Simulation summary

RhSbAs (P21/c, No. 14) | r2SCAN meta-GGA | electron density of states mass 1.3 m_e | effective density of conduction states at 300 K 3.8e+19 per cm³ | distance to the next conduction band 0.00 eV | hole mass 0.41 m_e | hole density of states mass 1.1 m_e | effective density of valence states at 300 K 2.8e+19 per cm³
RhPtGa4 (P4/mmm, No. 123) | r2SCAN meta-GGA | mean interband ε2 from 800 to 2500 nm 23
Tb7IrBr12 (R-3, No. 148) | r2SCAN+rVV10 | formation energy -1.88 eV/atom
Ni3Cu (R-3m, No. 166) | r2SCAN meta-GGA | reflectance (450 nm) 65 % | reflectance (550 nm) 67 % | reflectance (633 nm) 69 % | reflectance (650 nm) 68 %